1. zirconium (Zr), (111) film, approx. thickness 10 Å, Hf instead of the outermost Zr: DFT (PBEsol) E_vac − EF 4.47 eV